According to vdW-DF-cx, cubic ordered NbMnRuAl₀.₇₅Ga₀.₂₅ (P4̄3m, #215) (remark: doubtful: it includes the strain energy of another functional's geometry) has a formation energy of -0.36 eV/atom. According to WC, tetragonal ordered PbMgSe₀.₅Te₁.₅ (P4̄m2, #115) has a hole mass (harmonic mean over directions) of 0.626 m_e. According to r2SCAN-L, Ni2Ge (P-62m) has a density of states within about 0.2 eV of the Fermi level of 0.333 states/eV per atom. According to HSE06 hybrid DFT, hexagonal CsVCl₃ (cesium vanadium trichloride) (P6₃/mmc, #194) (+0.5% (0001) biaxial strain) (remark: doubtful: the run may have ended in a false, metastable or unconverged electronic or spin state) has a net magnetic moment of 0.50 μB/atom.